{"formula": "(10-10)-oriented hexagonal URhIn surface", "sg": "P-62m", "case": "outermost layer U, subsurface Rh", "xc": "r2SCAN", "work function [eV]": 3.3}
{"formula": "(010)-oriented orthorhombic Ti3SnC surface", "sg": "Cmcm", "case": "outermost layer Sn, subsurface 2 Ti", "xc": "r2SCAN", "work function [eV]": 4.7}
{"formula": "(10-10)-oriented hexagonal CoRu7 surface", "sg": "P-6m2", "case": "outermost layer 2 Ru, subsurface 2 Ru and 2 Ru", "xc": "r2SCAN", "work function [eV]": 4.7}
{"formula": "(0001)-oriented rhombohedral Hf3TaC4 surface", "sg": "R-3m", "case": "outermost layer half a layer of Hf, subsurface C and Ta", "xc": "r2SCAN", "work function [eV]": 3.5}
{"formula": "La6NiGa2", "sg": "P-62m", "case": "(11-20) surface, ending in La over NiGa2", "xc": "r2SCAN", "work function [eV]": 2.8}
{"formula": "(10-10)-oriented alpha-Co surface", "sg": "P63/mmc", "case": "outermost layer Co, subsurface Co", "xc": "r2SCAN", "work function [eV]": 4.8, "expt.": "Co (P63/mmc): work function = 5 eV (approximate mid-value of reported values)"}
{"formula": "Sr2CaSn5", "sg": "Cmcm", "case": "(001) surface, ending in Sn over 2 Sr", "xc": "r2SCAN", "work function [eV]": 3.5}
{"formula": "Pr2Zn6Ge3", "sg": "P-62m", "case": "(0001) surface, ending in Zn3Ge3 over Pr2Zn3", "xc": "r2SCAN", "work function [eV]": 4.9}